BaPbHf2O6 (P4/mmm) (at 5 GPa) was studied in PBEsol, where its calculated lowest direct bandgap equals 3.634 eV.

CaCdPI (Pmm2) (at 1 GPa) was studied in PBE+D3(BJ), where its calculated lowest direct bandgap equals 1.747 eV.

Within HSE06@PBE, Sn3PtS6Se2 (Cm) (at 3 GPa) is found to have a calculated lowest direct bandgap of 1.435 eV.

Within HSE06@PBE, orthorhombic cesium lead bromide is found to have a calculated lowest direct bandgap of 3.749 eV.

Within r2SCAN, SnGe3Si8 (P3m1) (+1.2% biaxial strain in the (0001) plane) (remark: doubtful: the gap is so narrow that the bands may be crossed or inverted) is found to have a calculated lowest direct bandgap of 0.101 eV.

Within PBEsol, a sheet of MgCdCl4 (-1% uniaxial strain in its plane, at right angles to a shortest lattice vector) is found to have a calculated lowest direct bandgap of 4.328 eV.

Within PBE+U, LiAlO2 (R-3m) is found to have a calculated lowest direct bandgap of 3.868 eV.

Within HSE06@PBE, PbIn2ZrO6 (R32) (at 1.5 GPa) is found to have a calculated lowest direct bandgap of 3.494 eV.